monoclinic P21/c Hf0.5Zr0.5O2 doped with 6.25% Sn on the cation sites (epitaxial constraint: polar phase (111), biaxial strain +2%, orientation of lowest energy for this phase, 1 SQS, Hf15Zr15Sn2O64) was studied in r2SCAN+rVV10, where its mean Bader charge of Sn equals 2.60 e, its mean Bader charge of Hf equals 2.72 e, its mean Bader charge of Zr equals 2.68 e and its mean Bader charge of O equals -1.35 e.